Calculated properties

NiCoRuV (space group Pmmm), keeping the VRuCoPt lattice
functional: DFT (PBEsol)
near-Fermi-level density of states (DOS, window half-width ≈ 0.2 eV): 1.014 states/eV per atom
mean magnitude of the group velocity on the Fermi surface: 2.589 10⁵ m/s
spin polarisation near the Fermi level: -16.98 %
G_VRH: 97.16 GPa
E_Hill: 240.6 GPa
maximum site-projected spin moment: 1.131 μB